## surface reaction CH3CHOH_ads → CH3CHO_ads + H_ads on single-crystal Rh(111)
optB88-vdW//rev-vdW-DF2 results
remark: not checked against measurements
reaction energy (each species adsorbed separately): -0.22 eV

## Nb(110) with its terrace covered by 3.3 F per nm², etch step *NbF2 + *F → NbF3(g) (the Nb is an adatom, and takes F from the terrace), periodic surface cell, 1.23 nm² in area
rev-vdW-DF2//r2SCAN+rVV10 results
remark: not checked against measurements; the open-shell product is less sure
reaction energy (to the separated products): 4.18 eV
desorption energy of the gaseous product: 3.63 eV

## surface reaction CH3N(CH3)CHCN(CH3)CH3* + O* ⟶ CH3N(CH2)CHCN(CH3)CH3* + OH* on the Co(0001) slab
optB88-vdW//rev-vdW-DF2 results
remark: not checked against measurements
reaction energy (each species adsorbed separately): 0.28 eV

## methyl-terminated OSG (SiCOH) with Me/Si = 1.0 (Si22C22O33H66 cell), reaction Si-O + NH3 → Si-NH2 + H-O of one molecule with one Si-O bond, representative scissile bond of 1.63 Å, attacked Si center bearing 3 O and 1 C, departing O 2-fold coordinated by Si with a bond angle of 133°
r2SCAN on r2SCAN+rVV10 geometries results
remark: the same calculation in r2SCAN+rVV10 missed its lab check on reaction energies; the glass is a bond-switching model
reaction energy (from the free gas and the empty glass, negative if favourable): 0.79 eV